At the r²SCAN level, Sc substituting for Ti (next to 4 Pd and 4 Ti) in Ti2PdZn in F-43m (1 in 16) shows a density of states N(E) averaged over approximately E_F ± 0.4 eV of 0.735 states/eV per atom, a degree of spin polarisation around E_F of 53.90 %, a total spin moment per cell of 17.91 Bohr magnetons and a highest spin moment of any atom of 1.291 Bohr magnetons.
At the r²SCAN level, hafnium zirconium nitride (HfZr₂N₃) in P-6m2, hexagonal shows a unit cell dimension a of 3.172 Å and a c-axis length of 16.40 Å.